Simulation summary

Formula & Space group & Case & Theory & Result \\
\hline
Na2WO4 & Fd-3m & - & r2SCAN+rVV10 & calculated smallest direct gap 5.75 eV \\
CdZnSn2Sb4 & I-4 & - & r2SCAN+rVV10 & heat of formation -0.06 eV atom⁻¹ \\
TiNb3C4 & Cmmm & dilute H solute & r²SCAN & solution energy of H on the C site 0.01 eV; C-site substitutional solution enthalpy of H at solute saturation 0.33 eV; change in supercell volume on replacing one carbon atom with hydrogen -0.6 Å^3 \\
Na$_2$ZnSi$_2$O$_6$ & Fdd2 & - & r²SCAN & high-frequency dielectric constant ε$_∞$ (r2SCAN) 2.50 \\
Ag2CuPO4 & P1 & - & r²SCAN & V/N 12.7 Å3/atom \\
Sc$_5$HfN$_4$ & C2/m & - & GGA-PBEsol & calculated VBM–CBM gap 0.00 eV \\
stannite Cu2ZnSiTe4 & I-42m & neutral Te vacancy, Te-rich & r2SCAN+rVV10 & defect formation enthalpy ΔH$_f$ 2.70 eV \\
Hf$_4$NbC$_5$ & R$\bar{3}$m & F as a dilute alloying solute & r²SCAN & solution energy of F on the C site -3.37 eV; C-site substitutional solution enthalpy of F at solute saturation 1.23 eV; change in supercell volume on replacing one carbon atom with fluorine 4.7 Å^3 \\